DFT results

Calculations on Nd_Cd in cadmium zinc telluride (Cd3ZnTe4) (P-43m) (at the allowed chemical potentials that minimize its formation energy) with r²SCAN+rVV10 with HSE06 band edges yield an energy of defect formation with the Fermi level at the gap centre of 1.28 eV.